Computed values

amorphous SiO2 with 1.4 free OH per nm², one impact of a neutral 15 eV Ar atom, incident along the normal, aimed at a point 0.1 Å from the middle of the widest gap between the top atoms, on a line that passes 0.78 Å from O 3.4 Å below the top and 1.48 Å from Si 3.7 Å below the top, slab at 0 K / r2SCAN molecular dynamics (remark: not checked against measurements; one trajectory, not a mean; a learned potential made the glass) / exit angle of the reflected Ar (from the normal): 16 degrees / scattering angle of the reflected Ar (from its incident direction): 164 degrees